First-principles data

Calculations on a surface As atom (bonded to 3 Ga, and to Zn of the adsorbate; 0.2 Å below the adsorbate-free surface's top heavy atom) beside reacted ZnEt2 (split into C2H5Zn (on As) and C2H5 (on Ga)) on bare (110) face of GaAs (coverage 0.74 per nm²) with r2SCAN ΔSCF on r2SCAN+rVV10 geometries (remark: its lab check passed, but had no case like this; other products may be lower) yield a core-level As 3d5/2 binding-energy shift (relative to the substrate's own line) of 0.08 eV, an initial-state part of the As 3d5/2 shift (relative to the substrate's own line) of -0.11 eV and a final-state (screening) part of the As 3d5/2 shift (relative to the substrate's own line) of 0.19 eV.